{"formula": "Au3O2(CO3)2", "sg": "P2_1/c", "xc": "r2SCAN", "remark": "may be too low, without LO-TO splitting", "ω_max [cm-1]": 1487}